At the r²SCAN+U level, BiCrO$_4$F (No. 14) shows a net magnetic moment of 0.00 μB/atom.

According to DFT (r2SCAN), WMo$_3$ (No. 223) has a net magnetic moment of 0.00 μB/atom.

According to DFT (PBEsol), HgPd$_2$Te$_3$ (No. 164) has a net magnetic moment of 0.00 μB/atom.

At the DFT (r2SCAN) level, CaHo$_2$ZrN$_4$ (No. 42) (remark: 4f moments left out) shows a net magnetic moment of 0.00 μB/atom.